First-principles data

According to r2SCAN, I in an interstitial position in Ni3Si (Pm-3m) (most stable site, I takes a site of Si and pushes that atom out, I next to 12 Ni, host Ni/Si displaced off the lattice sites) has a Bader charge of I of 0.01 e and a Bader volume of I of 16.8 Å³.
At the r2SCAN level, interstitial I in TiSi2 (Cmcm) (most stable site, I takes a site of Si and pushes that atom out, I next to 6 Ti and 9 Si, host Si displaced off the lattice sites) shows a Bader charge of I of -0.72 e and a Bader volume of I of 23.7 Å³.